BaSrH2Cl2 in P4mm by r2SCAN => m_h (∥ ab) 10 m_e, c-axis hole effective mass 3.0 m_e
C18H28N4O8 in P-1 by r²SCAN+rVV10 => electron effective mass in a direction tilted 13 degrees from the c axis 3.2 m_e, m_e* at 23° from [1−10] 5.2 m_e, m_e* at 18° from [110] 10 m_e